Simulation summary

crystal	case	method	remark	energy of segregation from the same kind of site in bulk NiSi to the most stable site (negative if bound) [eV]
(011)-twinned MnP-type NiSi with Si replaced by B at the twin boundary	solute coverage of 1.51 nm⁻²	RPBE	not checked against measurements	-0.18